Calculated properties

1. HfPt<sub>3</sub> (space group Pmmn): anisotropic Eliashberg theory in r2SCAN superconducting temperature by anisotropic Eliashberg theory in r2SCAN 0.0 K
2. BiTeTi<sub>3</sub> (space group P4/nmm), wavelength: 633, thickness: 10: r2SCAN, for the best-conducting or the mean polarisation (remark: above a zero of ε1 at 0.24 eV that is too damped to count) energy of the lowest plasmon for the best-conducting or the mean polarisation 17.00 eV